{"formula": "NbMo₃Fe₈", "sg": "P3m1, trigonal", "case": "Mn incorporated on the Fe sublattice (site 4 of 4), site fraction 1/24", "xc": "GGA-PBEsol", "remark": "doubtful", "density of states within about 0.4 eV of the Fermi energy [states/eV per atom]": 1.242, "spin polarization ratio near the Fermi energy [%]": 8.28, "total spin magnetic moment of the cell [μ_B]": 10.56, "highest spin moment of any atom [μ_B]": 1.054}
{"formula": "Rh₄CuZn₃", "sg": "I4/mmm, tetragonal", "case": "neutral Rh-on-Cu antisite, periodic cell with 32 atoms", "xc": "r²SCAN", "density of states within about 0.4 eV of the Fermi energy [states/eV per atom]": 0.935}